With PBEsol, we obtain for Li10SiP2Se12 in P4_2mc (uniaxially strained by -0.5% along [100]) a ΔE vs. the undeformed cell of 0.046 meV per atom and a σ (uniaxial, tension positive) of -0.137 GPa.
Calculations on Mg6SnSiNF in F-43m (uniaxially strained by -2.4% along [111]) with LDA+SOC yield a ΔE vs. the undeformed cell of 3.345 meV per atom and a σ (uniaxial, tension positive) of -2.897 GPa.
Calculations on Ni3CuAl2 in P3m1 (ε_biax = +2.4% in the (11-20) plane, all other strains zero) with r2SCAN (remark: doubtful) yield a ΔE vs. the undeformed cell of 15.74 meV per atom.
Calculations on V2WSi6 in C222 (uniaxially strained by -2% along [001]) with PBEsol (remark: doubtful) yield a ΔE vs. the undeformed cell of 6.722 meV per atom.
With PBEsol, we obtain for TaNbN2 in Imm2 ((001)-plane biaxial strain: -1%) a ΔE vs. the undeformed cell of 5.952 meV per atom and a mean in-plane normal stress in the tension-positive convention of -8.834 GPa.
Calculations on Sb2PTe3 in Cm (+1% uniaxial strain along [001]) with rVV10 (remark: doubtful: the cells may differ in a second way, such as a distortion that only some of them made, so their differences needn't come from the stated change) yield a ΔE vs. the undeformed cell of -0.660 meV per atom and a σ (uniaxial, tension positive) of 0.382 GPa.
Calculations on C2HgN2Se2 in P2_1/c (uniaxially strained by -3% along [010]) with PET-OMAD-S+D3(BJ) (machine-learned potential) yield a ΔE vs. the undeformed cell of 0.950 meV per atom and a σ (uniaxial, tension positive) of -0.578 GPa.
With PBEsol, we obtain for silver tetracyanoborate in P-43m (uniaxially strained by +1.6% along [001]) a ΔE vs. the undeformed cell of 0.102 meV per atom and a σ (uniaxial, tension positive) of 0.116 GPa.